{"compound": "Pb3ZrTi2O9", "space_group": "Cm", "system": "holes", "method": "HSE06 + SOC", "Seebeck coefficient at 600 K (doping 1e+18 per cm³) [μV/K]": 580, "Seebeck coefficient at 600 K (doping 1e+19 per cm³) [μV/K]": 383, "Seebeck coefficient at 600 K (doping 1e+20 per cm³) [μV/K]": 193, "Seebeck coefficient at 600 K (doping 1e+21 per cm³) [μV/K]": 52}
{"compound": "AgCdInS3", "space_group": "Cm", "system": "n-type conduction", "method": "HSE06 + SOC", "Seebeck coefficient at 600 K (doping 1e+18 per cm³) [μV/K]": -356, "Seebeck coefficient at 600 K (doping 1e+19 per cm³) [μV/K]": -173, "Seebeck coefficient at 600 K (doping 1e+20 per cm³) [μV/K]": -55}
{"compound": "AlAsO3", "space_group": "R-3", "system": "electrons", "method": "r2SCAN + SOC", "Seebeck coefficient at 600 K (doping 1e+18 per cm³) [μV/K]": -753, "Seebeck coefficient at 600 K (doping 1e+19 per cm³) [μV/K]": -555, "Seebeck coefficient at 600 K (doping 1e+20 per cm³) [μV/K]": -357, "Seebeck coefficient at 600 K (doping 1e+21 per cm³) [μV/K]": -160}
{"compound": "PrCuSn", "space_group": "P6_3/mmc", "system": "n-type conduction", "method": "r2SCAN + SOC", "remark": "The undoped crystal's own electrons and holes change the coefficient by 10 μV/K or more up to 10²¹ per cm³ at 300 K, up to 10²¹ at 600 K and up to 10²¹ at 900 K, and the second set's often at heavier doping and lower temperature too. Those values hang on the overlap, and on giving electrons and holes the same relaxation time. r2SCAN can close a real gap. In the DFT code and without spin-orbit coupling, HSE06 gives these bands no gap", "Seebeck coefficient at 600 K (doping 1e+18 per cm³) [μV/K]": -14, "Seebeck coefficient at 600 K (doping 1e+19 per cm³) [μV/K]": -14, "Seebeck coefficient at 600 K (doping 1e+20 per cm³) [μV/K]": -14, "Seebeck coefficient at 600 K (doping 1e+21 per cm³) [μV/K]": -19}
{"compound": "InAlO3", "space_group": "R-3", "system": "n-type conduction", "method": "r2SCAN + SOC", "Seebeck coefficient at 600 K (doping 1e+18 per cm³) [μV/K]": -432, "Seebeck coefficient at 600 K (doping 1e+19 per cm³) [μV/K]": -240, "Seebeck coefficient at 600 K (doping 1e+20 per cm³) [μV/K]": -85}
{"compound": "RuAl2", "space_group": "Fddd", "system": "p-type conduction", "method": "r2SCAN + SOC", "remark": "The undoped crystal's own electrons and holes change the coefficient by 10 μV/K or more up to 10¹⁸ per cm³ at 300 K, up to 10¹⁹ at 600 K and up to 10¹⁹ at 900 K, and the second set's often at heavier doping and lower temperature too. Those values hang on the gap, and on giving electrons and holes the same relaxation time. HSE06 gives these bands a gap of 0.58 eV", "Seebeck coefficient at 600 K (doping 1e+18 per cm³) [μV/K]": 116, "Seebeck coefficient at 600 K (doping 1e+19 per cm³) [μV/K]": 146, "Seebeck coefficient at 600 K (doping 1e+20 per cm³) [μV/K]": 75}
{"compound": "Mg5Pd10Si16", "space_group": "F-43m", "system": "n-type conduction", "method": "HSE06 + SOC", "Seebeck coefficient at 600 K (doping 1e+18 per cm³) [μV/K]": -59, "Seebeck coefficient at 600 K (doping 1e+19 per cm³) [μV/K]": -59, "Seebeck coefficient at 600 K (doping 1e+20 per cm³) [μV/K]": -60, "Seebeck coefficient at 600 K (doping 1e+21 per cm³) [μV/K]": -44}
{"compound": "Cu2CdSnTe4", "space_group": "I-42m", "system": "holes", "method": "HSE06 + SOC", "Seebeck coefficient at 600 K (doping 1e+18 per cm³) [μV/K]": 461, "Seebeck coefficient at 600 K (doping 1e+19 per cm³) [μV/K]": 330, "Seebeck coefficient at 600 K (doping 1e+20 per cm³) [μV/K]": 156, "Seebeck coefficient at 600 K (doping 1e+21 per cm³) [μV/K]": 56}
{"compound": "CuAlGeTe4", "space_group": "I-4", "system": "p-type conduction", "method": "HSE06 + SOC", "Seebeck coefficient at 600 K (doping 1e+18 per cm³) [μV/K]": 509, "Seebeck coefficient at 600 K (doping 1e+19 per cm³) [μV/K]": 332, "Seebeck coefficient at 600 K (doping 1e+20 per cm³) [μV/K]": 178, "Seebeck coefficient at 600 K (doping 1e+21 per cm³) [μV/K]": 74}
{"compound": "GeSbS", "space_group": "Pnna", "system": "p-type conduction", "method": "HSE06 + SOC", "Seebeck coefficient at 600 K (doping 1e+18 per cm³) [μV/K]": 724, "Seebeck coefficient at 600 K (doping 1e+19 per cm³) [μV/K]": 526, "Seebeck coefficient at 600 K (doping 1e+20 per cm³) [μV/K]": 330, "Seebeck coefficient at 600 K (doping 1e+21 per cm³) [μV/K]": 148}
{"compound": "laurionite-type Pb(OH)I", "system": "p-type conduction", "method": "HSE06 + SOC", "Seebeck coefficient at 600 K (doping 1e+18 per cm³) [μV/K]": 725, "Seebeck coefficient at 600 K (doping 1e+19 per cm³) [μV/K]": 527, "Seebeck coefficient at 600 K (doping 1e+20 per cm³) [μV/K]": 332, "Seebeck coefficient at 600 K (doping 1e+21 per cm³) [μV/K]": 160}
{"compound": "ZnBeSe2", "space_group": "Pmn2_1", "system": "n-type conduction", "method": "r2SCAN + SOC", "Seebeck coefficient at 600 K (doping 1e+18 per cm³) [μV/K]": -540, "Seebeck coefficient at 600 K (doping 1e+19 per cm³) [μV/K]": -359, "Seebeck coefficient at 600 K (doping 1e+20 per cm³) [μV/K]": -235, "Seebeck coefficient at 600 K (doping 1e+21 per cm³) [μV/K]": -111}
{"compound": "CaAg2O4", "space_group": "I4_1/a", "system": "n-type conduction", "method": "HSE06 + SOC", "Seebeck coefficient at 600 K (doping 1e+18 per cm³) [μV/K]": -655, "Seebeck coefficient at 600 K (doping 1e+19 per cm³) [μV/K]": -457, "Seebeck coefficient at 600 K (doping 1e+20 per cm³) [μV/K]": -262, "Seebeck coefficient at 600 K (doping 1e+21 per cm³) [μV/K]": -96}
{"compound": "TmAgTe2", "space_group": "P-421m", "system": "electrons", "method": "r2SCAN + SOC", "remark": "The undoped crystal's own electrons and holes change the coefficient by 10 μV/K or more up to 10¹⁸ per cm³ at 900 K, and the second set's often at heavier doping and lower temperature too. Those values hang on the gap, and on giving electrons and holes the same relaxation time. r2SCAN usually makes a gap too narrow. In the DFT code and without spin-orbit coupling, HSE06 gives these bands a gap of 1.40 eV", "Seebeck coefficient at 600 K (doping 1e+18 per cm³) [μV/K]": -607, "Seebeck coefficient at 600 K (doping 1e+19 per cm³) [μV/K]": -410, "Seebeck coefficient at 600 K (doping 1e+20 per cm³) [μV/K]": -224, "Seebeck coefficient at 600 K (doping 1e+21 per cm³) [μV/K]": -91}
{"compound": "AgInSnS4", "space_group": "Imma", "system": "electrons", "method": "HSE06 + SOC", "Seebeck coefficient at 600 K (doping 1e+18 per cm³) [μV/K]": -374, "Seebeck coefficient at 600 K (doping 1e+19 per cm³) [μV/K]": -189, "Seebeck coefficient at 600 K (doping 1e+20 per cm³) [μV/K]": -82}
{"compound": "Ag2MgSnTe4", "space_group": "I-4", "system": "electrons", "method": "r2SCAN + SOC", "remark": "The undoped crystal's own electrons and holes change the coefficient by 10 μV/K or more up to 10¹⁸ per cm³ at 600 K and up to 10¹⁹ at 900 K, and the second set's often at heavier doping and lower temperature too. Those values hang on the gap, and on giving electrons and holes the same relaxation time. r2SCAN usually makes a gap too narrow. HSE06 gives these bands a gap of 0.89 eV", "Seebeck coefficient at 600 K (doping 1e+18 per cm³) [μV/K]": -454, "Seebeck coefficient at 600 K (doping 1e+19 per cm³) [μV/K]": -286, "Seebeck coefficient at 600 K (doping 1e+20 per cm³) [μV/K]": -139, "Seebeck coefficient at 600 K (doping 1e+21 per cm³) [μV/K]": -53}
{"compound": "In2SiTe6", "space_group": "C2/c", "system": "p-type conduction", "method": "r2SCAN + SOC", "remark": "The undoped crystal's own electrons and holes change the coefficient by 10 μV/K or more up to 10¹⁹ per cm³ at 900 K, and the second set's often at heavier doping and lower temperature too. Those values, of which some even have their sign reversed, hang on the gap, and on giving electrons and holes the same relaxation time. r2SCAN usually makes a gap too narrow. HSE06 gives these bands a gap of 1.22 eV", "Seebeck coefficient at 600 K (doping 1e+18 per cm³) [μV/K]": 678, "Seebeck coefficient at 600 K (doping 1e+19 per cm³) [μV/K]": 489, "Seebeck coefficient at 600 K (doping 1e+20 per cm³) [μV/K]": 292, "Seebeck coefficient at 600 K (doping 1e+21 per cm³) [μV/K]": 103}
{"compound": "Ba4ZrTi3O12", "space_group": "R-3m", "system": "p-type conduction", "method": "r2SCAN + SOC", "Seebeck coefficient at 600 K (doping 1e+18 per cm³) [μV/K]": 735, "Seebeck coefficient at 600 K (doping 1e+19 per cm³) [μV/K]": 537, "Seebeck coefficient at 600 K (doping 1e+20 per cm³) [μV/K]": 340, "Seebeck coefficient at 600 K (doping 1e+21 per cm³) [μV/K]": 163}
{"compound": "AgBiF4", "space_group": "P4/mmm", "system": "electrons", "method": "r2SCAN + SOC", "Seebeck coefficient at 600 K (doping 1e+18 per cm³) [μV/K]": -514, "Seebeck coefficient at 600 K (doping 1e+19 per cm³) [μV/K]": -318, "Seebeck coefficient at 600 K (doping 1e+20 per cm³) [μV/K]": -140}
{"compound": "Na3AlP2", "space_group": "Ibam", "system": "n-type conduction", "method": "HSE06 + SOC", "Seebeck coefficient at 600 K (doping 1e+18 per cm³) [μV/K]": -573, "Seebeck coefficient at 600 K (doping 1e+19 per cm³) [μV/K]": -376, "Seebeck coefficient at 600 K (doping 1e+20 per cm³) [μV/K]": -190, "Seebeck coefficient at 600 K (doping 1e+21 per cm³) [μV/K]": -67}
{"compound": "CaMg2P2", "space_group": "P-3m1", "system": "n-type conduction", "method": "HSE06 + SOC", "Seebeck coefficient at 600 K (doping 1e+18 per cm³) [μV/K]": -632, "Seebeck coefficient at 600 K (doping 1e+19 per cm³) [μV/K]": -434, "Seebeck coefficient at 600 K (doping 1e+20 per cm³) [μV/K]": -240, "Seebeck coefficient at 600 K (doping 1e+21 per cm³) [μV/K]": -78}
{"compound": "Ga2Si2O7", "space_group": "P2_1/c", "system": "p-type conduction", "method": "HSE06 + SOC", "remark": "The holes are so heavy that they may hop rather than move in bands, which the calculation assumes", "Seebeck coefficient at 600 K (doping 1e+18 per cm³) [μV/K]": 849, "Seebeck coefficient at 600 K (doping 1e+19 per cm³) [μV/K]": 650, "Seebeck coefficient at 600 K (doping 1e+20 per cm³) [μV/K]": 452, "Seebeck coefficient at 600 K (doping 1e+21 per cm³) [μV/K]": 252}
{"compound": "Pd2GeO6", "space_group": "C2/m", "system": "p-type conduction", "method": "HSE06 + SOC", "Seebeck coefficient at 600 K (doping 1e+18 per cm³) [μV/K]": 797, "Seebeck coefficient at 600 K (doping 1e+19 per cm³) [μV/K]": 599, "Seebeck coefficient at 600 K (doping 1e+20 per cm³) [μV/K]": 401, "Seebeck coefficient at 600 K (doping 1e+21 per cm³) [μV/K]": 210}
{"compound": "orthorhombic LaGaO3", "system": "p-type conduction", "method": "r2SCAN + SOC", "Seebeck coefficient at 600 K (doping 1e+18 per cm³) [μV/K]": 839, "Seebeck coefficient at 600 K (doping 1e+19 per cm³) [μV/K]": 641, "Seebeck coefficient at 600 K (doping 1e+20 per cm³) [μV/K]": 443, "Seebeck coefficient at 600 K (doping 1e+21 per cm³) [μV/K]": 246}